{"formula": "CoNi7Si2Ge2", "sg": "Pm", "xc": "optB88-vdW", "N(E) within ~0.4 eV of E_F [states/eV per atom]": 0.450}